Q: What does HSE06 hybrid DFT give for orthorhombic As2Mo2P (space group Amm2) (remark: doubtful: it includes the strain energy of another functional's geometry)?
A: The energy relative to the Imm2 order with 30% unlike pairs is -71.41 meV/atom.